crystal	space group	case	method	remark	result
monoclinic Pb3Sn3SeTe5	#10	Bi_Pb (next to 6 Te), 1 in 6	r2SCAN meta-GGA	-	lattice constant a 7.829 Å; lattice constant b 4.532 Å; lattice constant c 11.05 Å; mean distance from the doped site to its 6 nearest neighbours 3.176 Å; change in volume per atom -0.110 %
HfWSi	Pnma	Co substituting for Si, 1 in 8	HSE06 hybrid DFT	-	density of states within about 0.4 eV of the Fermi level 0.305 states/eV per atom
tetragonal YAg3Pd8Bi4	#139	-	PET-MAD-S 1.6 (machine-learned potential)	doubtful: it relaxed to a cell whose proportions differ from the given one's by over 8%	shear modulus (Hill average) 19.81 GPa; Young's modulus (Hill average) 56.00 GPa; highest zone-centre vibration of the computed cell 174.9 cm⁻¹; energy of mixing from YPd2Bi and AgPd2Bi in the P4/mmm structure 3.048 meV/atom; Poisson's ratio (Hill average) 0.413; longitudinal speed of sound in a polycrystal 3.430 km/s
ZrAuIn	P63mc	W substituting for Zr, 1 in 12	r2SCAN meta-GGA	-	density of states within about 0.4 eV of the Fermi level 0.365 states/eV per atom
Ga4BAs4Sb	R3m	(11-20) surface, 5.9 Å film	HISS	-	electron affinity 4.38 eV
tetragonal Si5C	#115	neutral V_Si (site 2 of 6), 48-atom cell	HSE06 hybrid DFT	doubtful	density of states within about 0.4 eV of the Fermi level 0.092 states/eV per atom
monoclinic Ca2Mg3Au2Ga	#8	(010) facet, 10.9 Å film	r2SCAN meta-GGA	doubtful	density of states within about 0.2 eV of the Fermi level 0.529 states/eV per atom
Sr2CoNbO6	Fm-3m	neutral Sr vacancy, 40-atom cell	r2SCAN meta-GGA	doubtful	net spin moment of the cell 18 μB